## SrPt2CuSi2 in P-3m1, As substituting for Si, 1 in 8
SOGGA results
density of states within about 0.4 eV of the Fermi energy: 0.370 states/eV per atom

## Mg2CrMn3S8 in R-3m, As substituting for S (next to 1 Mg and 3 Mn), 1 in 16
r2SCAN+rVV10 results
density of states within about 0.4 eV of the Fermi energy: 0.286 states/eV per atom
spin polarization P close to the Fermi level: 99.81 %
total magnetization of the cell: 29 Bohr magnetons
maximum site-projected spin moment: 3.988 Bohr magnetons